1. hexagonal GaN, complex of Ca incorporated on the Ga sublattice and Zn incorporated on the Ga sublattice, charge -1, spin 1/2, about Cs symmetry, nucleus: Ga with 4 N at 1.92 to 1.94 Å, 1.92 Å from the atom with the most spin, mean of 2 alike: DD-PBE0 on HSE06 geometries nuclear quadrupole coupling constant (NQCC) of gallium-69 10.7 MHz, atomic spin population (Voronoi partitioning) -0.005 electrons